DFT results

We ran r²SCAN+rVV10 on the reaction Si3H8(g) + H* → SiH3* + Si2H6(g) (exchange with a surface group; the molecule's Si atom gives one of its own H atoms to the leaving group, and takes the surface's) at a surface Si atom on H-terminated Si(001)-(2×1) under +1.5% in-plane strain (2.44 nm² cell) and found that its ZPE contribution to the adsorption energy of the precursor state before reaction is 0.04 eV and its ΔZPE of reaction (separated reactants → separated products) is 0.00 eV.

When the reaction MeOH → OMe* + H* (dissociative adsorption) on bare β-Si3N4(0001) (1.50 nm² cell) is calculated with r²SCAN+rVV10, the zero-point vibrational energy (ZPVE) correction to the adsorption energy prior to reaction is 0.09 eV and the zero-point correction to the reaction energy (from the separated reactants to the product) is 0.09 eV.